{"compound": "TiTaNbCo₉", "space_group": "Amm2, #38", "method": "r²SCAN", "remark": "doubtful: the average over energy may be far from the value at the Fermi level itself, and can even change the other way", "DOS near EF (about ±0.4 eV) [states/eV per atom]": 0.727}
{"compound": "HfVN₂", "space_group": "P4/mmm, #123", "system": "nonmagnetic calculation", "method": "GGA-PBEsol", "DOS near EF (about ±0.4 eV) [states/eV per atom]": 0.722, "energy relative to the solution obtained from ferromagnetic initial spins [meV per V atom]": 12.51}
{"compound": "Cu₂CdSnO₄", "space_group": "P312, #149", "system": "+2% (10-10) biaxial strain", "method": "DFT-LDA", "DOS near EF (about ±0.4 eV) [states/eV per atom]": 0.193}
{"compound": "La₂MgIn₉", "space_group": "P-3m1, #164", "system": "+1.5% (0001) biaxial strain", "method": "GGA-PBE", "DOS near EF (about ±0.4 eV) [states/eV per atom]": 0.545, "total energy per atom referenced to zero strain [meV atom⁻¹]": 3.885, "mean in-plane normal stress in the tension-positive convention [GPa]": 1.405}